formula & space group & system & functional & remark & shortest He-Pt distance [Å] & distance of He from the nearest ideal Pt site [Å] & length of He's hop [Å] \\
\hline
cubic platinum & Fm-3m & He$_{\mathrm{i}}$ diffusion, at the highest saddle for diffusion in three dimensions, He next to 4 Pt & r2SCAN & run without spin, though r2SCAN would give the crystal moments & 1.88 & 1.53 & 1.24 \\